DFT results

wurtzite GaN (space group P63mc), at 16 GPa by GLLB-SC => theoretical band gap 3.90 eV; vs experiment: GaN (hexagonal, P63mc) at ambient pressure: band gap 3.4 eV
NiAs-type manganese antimonide (space group P63/mmc, hexagonal), +2% biaxial (0001) strain at constant perpendicular cell length by PBE => theoretical band gap 0.00 eV